First-principles data

r2SCAN+rVV10 run on Sc4SbTe4 (C2/m) finished: modulus of rigidity = 35 GPa, Young's modulus E = 86 GPa
r2SCAN+rVV10 run on CON6 (Pnma) finished: modulus of rigidity = 6 GPa, Young's modulus E = 17 GPa